| compound | space group | case | theory | result |
|---|---|---|---|---|
| Zr2TiAl3 | P63/mmc | neutral Zr-on-Ti antisite, 36-atom cell, from the pure elements | DFT-r2SCAN | defect formation energy 0.59 eV |
| half-Heusler NiTiSb | - | bismuth incorporated on the antimony sublattice, 1/8 substitution | DFT-r2SCAN | density of states within about 0.4 eV of the Fermi level 1.144 states/eV per atom |